Within r²SCAN+rVV10, Be-substituted wurtzite ZnO (8.33% cation-site substitution) ((0001) film at -1% biaxial strain, one quasi-random Zn44Be4O48 cell) is found to have a mean bond length of Be of 1.682 Å and a mean bond length of O of 1.915 Å.